Calculated properties

crystal & space group & case & theory & remark & isotropic ⁷³Ge hyperfine coupling a [MHz] & axial ⁷³Ge hyperfine coupling b (A∥ = a + 2b) [MHz] \\
\hline
zinc-blende SiGe & - & N-for-Si substitution (N_Si), an ordered alloy, charge 0, spin 1/2, about Td symmetry, nucleus: Ge with 4 Si at 2.40 to 2.41 Å, 7.05 Å from the atom with the most spin, mean of 12 alike & DD-PBE0 on HSE06 geometries & rough, as it's sensitive to the k-mesh; the isotropic part lacks core polarization & -4.83 & -0.03 \\
diamond-cubic Ge & Fd-3m & B on Ge's site next to a vacancy of Ge, at the measured lattice, charge 0, spin 1/2, about Cs symmetry, nucleus: Ge with 3 Ge at 2.45 to 2.47 Å, with the most spin & PBEsol on HSE06 geometries & sensitive to the k-mesh; rough, as it's sensitive to the k-mesh; the isotropic part lacks core polarization & -135 & -12.9 \\